formula  method  remark  result
TiS on ZnO(0001)  r²SCAN  -  interface energy per unit area -2.54 J m-2
R-3m CdCl2(0001) on Cmcm MgTi2O5(001)  r2SCAN+rVV10 with HSE06 band edges  -  valence band step from MgTi₂O₅ to CdCl₂ -0.97 eV; conduction band step from MgTi₂O₅ to CdCl₂ -0.56 eV
R-3m YOF(0001) on Fm-3m TaC(100)  r2SCAN+rVV10  an idealized interface; this method failed its lab check  inverse interface capacitance (electronic and ionic response) 0.4 m²/F; interface contribution to EOT (relaxed ions) 0.1 angstrom
a-Ti₀.₆La₀.₄O₁.₁N₀.₄₇ deposited on GaN  r2SCAN with hybrid band edges  a learned potential made the glass; this method failed a lab check: barrier for electrons  conduction band offset (Ti₀.₆La₀.₄O₁.₁N₀.₄₇ relative to GaN) 0.689 eV